Q: What does PBEsol on rescaled r2SCAN geometries give for cleavage along a (111) plane doped with Ti at Co sites in cobalt disilicide [Fm-3m] (CaF2-type structure, Ti areal density 2.05 nm⁻² or 1 per 4 in-plane primitive cells, neutral supercell, cut between layers spaced 1.53 Å, Si outermost on both faces) (remark: not checked against measurements)?
A: The change in rigid work of separation per Ti atom relative to the pure crystal is -0.57 eV, the ideal cleavage strength (rigid separation, estimated at the opening where the r2SCAN stress peaks) is 28.5 GPa and the relative change in cohesive strength vs. the pure crystal (estimated at the r2SCAN peak-stress separation) is -2.4 %.